First-principles data

Formula, Symmetry, Case, Method, Remark, Result
Bi₂Cs₃Rb₃, -, "(11-20) film, thickness ~10 Å, Na replacing the outermost Cs atoms", PBEsol, -, work function 2.17 eV
MgLa2Y, P4mm, "(110) surface, 7.8 Å film", HSE06, doubtful: it includes the strain energy of another functional's geometry, surface energy per unit area 0.81 J m⁻²
Ga₂InTi₅, No. 140, -, AM05, -, D(E) averaged from about 0.4 eV below to about 0.4 eV above EF 1.309 states/eV per atom
CdHg₂Se₃(010) surface, No. 9, film thickness 19.5 Å, HSE06, -, electron affinity χ 4.89 eV
GeLi₂MgS₄, No. 82, "Al substituting for Ge, 1 out of 5", r²SCAN, -, net magnetic moment of the simulation cell (spin only) 1 Bohr magnetons; maximum local spin moment 0.103 Bohr magnetons
HfN₄TaZr₂, No. 187, "neutral Zr-on-Hf antisite, 32-atom host supercell", HSE06, -, D(E) averaged from about 0.4 eV below to about 0.4 eV above EF 0.271 states/eV per atom
CN₄Nb₂Ti₃, No. 107, "neutral Ti-on-Nb antisite (next to 1 C and 5 N), 50-atom host supercell", HSE06, -, D(E) averaged from about 0.4 eV below to about 0.4 eV above EF 0.316 states/eV per atom
BiGeTe₃, No. 2, "As substituting for Ge, 1 out of 6", r²SCAN, -, energy of substitution -0.03 eV
AsCu₄Sb₃Sr₂, No. 115, "neutral As-on-Sb antisite (4-fold site), 30-atom host supercell", PBEsol, -, D(E) averaged from about 0.4 eV below to about 0.4 eV above EF 0.311 states/eV per atom
AsGa₂P(010) surface, No. 11, film thickness 5.9 Å, r2SCAN+SOC, doubtful: it includes the strain energy of another functional's geometry, surface energy per unit area 0.90 J m⁻²
HfGe3Si2N8, C2/m, -, HSE06, -, calculated largest energy gap near the Fermi level 2.428 eV; calculated HOMO-LUMO energy gap ΔEHL 2.428 eV
Mo₂Ti, No. 164, -, HSE03, -, D(E) averaged from about 0.2 eV below to about 0.2 eV above EF 0.864 states/eV per atom; Fermi velocity averaged over the Fermi surface 4.537 10⁵ m/s
GeRuSi(001) surface, No. 129, film thickness 21.5 Å, vdW-DF2, -, D(E) averaged from about 0.2 eV below to about 0.2 eV above EF 0.350 states/eV per atom
IrZnGa, P-62m, "neutral Zn vacancy, 27-atom cell", HSE06, -, D(E) averaged from about 0.4 eV below to about 0.4 eV above EF 0.296 states/eV per atom
Rh₅Ru₄, No. 139, "Fe substituting for Rh (next to 8 Rh and 4 Ru), 1 out of 15", SOGGA, -, D(E) averaged from about 0.4 eV below to about 0.4 eV above EF 1.050 states/eV per atom; spin polarisation near the Fermi level -2.90 %
TiCo8, I4/mmm, "neutral Ti-on-Co antisite (next to 10 Co and 2 Ti), 27-atom cell", r²SCAN, doubtful, mean radial displacement of the defect's first coordination shell (positive outward) 0.046 Å; displacement d_max of the most displaced host atom 0.120 Å
2H-niobium disulfide, -, "Sr substituting for Nb, 1 out of 8", HSE06+D3(BJ), "doubtful: the cells may differ in a second way, such as a distortion that only some of them made, so their differences needn't come from the stated change", D(E) averaged from about 0.4 eV below to about 0.4 eV above EF 0.398 states/eV per atom
Al₃La₃RhSn₂(10-10) surface, No. 189, film thickness 12.9 Å, rev-vdW-DF2, -, work function 3.10 eV
HfRuRhIn, F-43m, "neutral Rh-on-Hf antisite, 32-atom cell, from the pure elements", LDA, doubtful: it includes the strain energy of another functional's geometry, E_f 3.44 eV
AgPtZr₄, No. 123, "neutral Ag-on-Zr antisite (14-fold site), 24-atom simulation cell, with respect to the elemental phases", HSE06, doubtful: it includes the strain energy of another functional's geometry, E_f 1.24 eV
CuNi₃, No. 12, "neutral missing Ni atom (next to 4 Cu and 8 Ni), 36-atom host supercell", r²SCAN, -, mean radial displacement of the defect's first coordination shell (positive outward) -0.025 Å; displacement d_max of the most displaced host atom 0.047 Å
Yb2Au3Sn2, C2/m, "neutral Yb vacancy (next to 7 Au, 6 Sn and 1 Yb), 42-atom cell", PBEsol, "doubtful: the average over energy may be far from the value at the Fermi level itself, and can even change the other way", D(E) averaged from about 0.4 eV below to about 0.4 eV above EF 3.754 states/eV per atom
Hf₂LaPd₉, No. 123, "neutral Hf-on-Pd antisite (site 3 of 4), 24-atom simulation cell, with respect to the elemental phases", MACE-MPA-0 (machine-learned potential), -, E_f 1.93 eV
MoNi₃Pt₄, No. 12, "Co substituting for Ni (next to 4 Mo and 8 Pt), 1 out of 12", SevenNet-l3i5 (machine-learned potential), -, energy of substitution 0.39 eV